When Ni2Po2F (R-3m) is calculated with DFT-r2SCAN, the formation energy from the elements is -0.52 eV/atom.